A surface Hf atom (bonded to 3 O and 4 F, and to I of the adsorbate; 2.3 Å below the adsorbate-free surface's top heavy atom) beside intact adsorbed HfI4 on fluorinated monoclinic HfO2(-111), with 18.3 F per nm² (coverage 0.76 per nm²) was studied in HSE06 ΔSCF on r2SCAN+rVV10 geometries (remark: its lab check passed, but had no case like this; the surface is metastable, as it has a lower form; at best metastable, as a reacted form is lower; a bond of the surface opens; less sure, as electrons probably drifted into a level that the hole pulls down; less sure for a transition metal in a compound), where its Hf 4f7/2 core-level shift with respect to the substrate line equals 0.76 eV.